Formula & Space group & Method & Bulk modulus [GPa] \\
\hline
In$_{2}$Cu$_{2}$O$_{5}$ & Pna2$_{1}$, no. 33 & r2SCAN+U & 146 \\
zinc silicate-III & Pnma, no. 62 & PBEsol & 83 \\
CoGeS$_{3}$ & I4$_{1}$/amd, no. 141 & r2SCAN & 22 \\
NbMn$_{2}$Si & Fm$\bar{3}$m, no. 225 & r2SCAN+rVV10 & 250 \\